Compound  Space group  Case  Functional  Remark  Result
monoclinic HfO2  P21/c  In on Hf's site next to a vacancy of O, charge -2, spin 1/2, on the O site with 3 Hf at a mean 2.08 Å, about C1 symmetry, nucleus: Hf with 6 O at 2.10 to 2.24 Å, with the most spin  r2SCAN on HSE06 geometries  hardly checked against measurements for such a metal; the orbital term is left out, and may be large; the isotropic part lacks core polarization  Hf-177 isotropic HFCC -25.8 MHz; axial part (A∥ − A_iso)/2 of the ¹⁷⁷Hf hyperfine tensor 7.31 MHz
Pca2_1 Hf0.5Zr0.5O2(001) ferroelectric capacitor with Si-terminated MoSi2(001) electrodes under short-circuit boundary conditions  -  8 cation planes thick, ordered alloy, tetragonal MoSi2 strained to fit the film, abrupt single-domain model, polarization counted from cubic fluorite, polarized from bottom to top, with one O vacancy in the outermost layer at the top interface, one per 53 Å², neutral cell, planes counted from the interface that the polarization points away from  r2SCAN+rVV10  not checked against measurements  DOS at the Fermi level in cation layer 1 0.088 per eV per cation; DOS at the Fermi level in cation layer 2 0.0037 per eV per cation; DOS at the Fermi level in cation layer 3 0.00027 per eV per cation; DOS at the Fermi level in cation layer 4 2.7e-05 per eV per cation; DOS at the Fermi level in cation layer 5 3.1e-05 per eV per cation; DOS at the Fermi level in cation layer 6 0.00040 per eV per cation
amorphous-phase In2O3  -  O atom (neighbours In at 2.10 Å (which has 5 O), In at 2.10 Å (5 O), In at 2.10 Å (5 O); 3.16 Å from the defect) at an O vacancy (charge +2; the missing O was bonded to 3 In; nearest metals In at 2.1 Å, In at 2.1 Å, In at 2.3 Å, In at 3.5 Å and In at 3.6 Å)  r²SCAN  not checked against measurements; a learned potential made the glass; includes a lasting rearrangement of the glass; without the cell's charged background, about 0.2 eV higher per unit of positive charge; with the core hole its sign may differ  O 1s XPS binding energy shift (initial-state approximation) referenced to the mean of all O sites in the defect-free film 0.35 eV; initial-state O 1s core-level binding energy shift relative to the same atom in the defect-free structure 0.51 eV
B-Ta2O5  -  Ar in an interstitial position (Ar_i), optimal growth conditions for doping, Ar at 0 eV on a chemical-potential scale where the pure element is 0  r2SCAN with HSE06 band edges  a lower state may be missing; the defect may not keep this charge in a larger cell; not checked against measurements  charge-state -1 formation energy (E_F at the VB maximum) 9.73 eV